Simulation summary

[r2SCAN ΔSCF on r2SCAN+rVV10 geometries] monoclinic HfO2(001) hydroxylated to 7.6 bridged OH groups/nm², F atom (bonded to 2 Hf of the surface) of reacted MoF6 (split into F5MoO (with O from the slab, on Hf) and F (on Hf)), coverage 0.95 per nm² (remark: its lab check passed, but had no case like this; other products may be lower): F 1s core ionization energy (relative to the vacuum level of the surface with no adsorbate, calibrated using one experimental peak) = 690.61 eV